Compound, Symmetry, Case, Theory, Remark, net magnetization [μB/atom], experiment
Co2PdPt5, I4/mmm, [001] axis strained uniaxially by +2.4%, PBEsol+SOC, -, 0.71, -
BeMnO4Zn2, I-42m, -, WC, -, 0.62, -
CaNi4O8, R-3m, [0001] axis strained uniaxially by -1%, PBEsol+SOC, -, 0.14, -
LiFeHf2O6, R3, on the lattice of LiFeTi2O6, r²SCAN, -, 0.50, -
CoMn, Pm-3m, -, PBEsol+SOC, -, 2.02, -
YMn2Ga2C, P4/mmm, -, HSE06, -, 0.98, -
CoNNi2Pt, P4/mmm, -, PBEsol, not the ground state, 0.00, -
FeRuRh10, C2/m, -, AM05, not the ground state, 0.27, -
inverse Heusler CoSiTi2, -, -, PBEsol+SOC, -, 0.75, -
Ag4GeNi4, I4/mmm, -, r²SCAN, -, 0.24, -
Br2ErH, P6_3/mmc, -, rVV10, -, 0.73, -
MoS3TeTi, P3m1, at 4 GPa, SCAN+rVV10, -, 0.13, -
Br7IMg2V2, Cm, -, HLE17, not the ground state, 0.50, -
CoLa6O12, R-3, -, r²SCAN, -, 0.16, -
EuIO4Sb2, P4/mmm, -, PBEsol+U+SOC, -, 0.74, -
FeO4Ta, F222, -, PBEsol, -, 0.00, -
Br6InMnV, P312, -, LDA+U, -, 0.78, -
CuFr2I6Mo, Fm-3m, at 1 GPa, BEEF-vdW, not the ground state, 0.30, -
CoCrCu2O4, C2/m, "biaxial ε∥ = +1.2%, (001) plane", HSE06, -, 0.00, -
B4CuFe3Pr2, C222, -, PBEsol, -, 0.36, -
MnRh2Sc, P4/mmm, -, HSE06, -, 1.18, -
GaGeMn, P4/nmm, "[110], [001] shear strain component = +2.25%", WC, -, 0.72, "unstrained GaGeMn (Cu2Sb type, P4/nmm): saturation moment per atom = 0.553 μB"
Mn3Ni6PdPt2, C2/m, -, SOGGA, -, 1.15, -
Ag2EuSi2, I4/mmm, -, optPBE-vdW, -, 1.36, -
Fe2SnPb, Imm2, -, r²SCAN, -, 1.27, -
CaMn2As2, P21/m, -, PBEsol, doubtful, 0.15, -
Gd2BiO2, I4/mmm, -2% biaxial strain in the (001) plane, PBEsol+SOC, -, 2.77, -
L12 Ni3Pt, -, -, WC, -, 0.58, "saturation moment per atom = 0.38 μB (Cu3Au type (L1_2), ordered, annealed, ordered; extrapolated to 0 K)"
MnHgSeTe, Cm, -, LDA, -, 0.00, -
Co5W, P-62m, at the lattice parameters of CuCo5, HISS, doubtful: the cell isn't fully relaxed, 1.48, -
NTi4, Pm-3m, at the lattice parameters of Zr4N, PBEsol+SOC, -, 0.00, -
FePd2Rh, I-4m2, at 4 GPa, r²SCAN, -, 1.19, -